DFT results

Within ωB97M-V//r2SCAN+rVV10, the reaction O-Mn(iPr-amd)* + N2H4 → O-Mn(NHNH2)* + HiPr-amd (co-reactant's ligand exchange; following O-H* + Mn(iPr-amd)2 → O-Mn(iPr-amd)* + HiPr-amd; the grafted Mn is bonded to one O and one OH of the surface; iPr-amd = N,N'-diisopropylacetamidinato) on α-cristobalite SiO2(101) surface with a single-silanol density of 4.9 nm⁻² (lateral cell area of 1.63 nm²) (remark: not checked against measurements) is found to have an adsorption energy before reaction (negative if bound) of -1.12 eV, a reaction energy (from the separated reactants to the separated products) of 0.87 eV, a reaction energy (from the separated reactants to the adsorbed products, before desorption) of -0.45 eV and a desorption energy of the gaseous product of 1.32 eV.

Within RPBE//r2SCAN+rVV10, the etch step (*Ge)GeH2(OH) + HF(g) → *GeH + GeH2F(OH)(g) (HF breaking the last Ge-Ge back bond) on Ge(111), with one H on each top Ge atom (1.25 nm² cell) (remark: not checked against measurements) is found to have an adsorption energy before reaction (negative if bound) of -0.29 eV, a reaction energy (from the separated reactants to the separated products) of -0.34 eV, a reaction energy (from the separated reactants to the adsorbed products, before desorption) of -0.06 eV and a desorption energy of the gaseous product of -0.28 eV.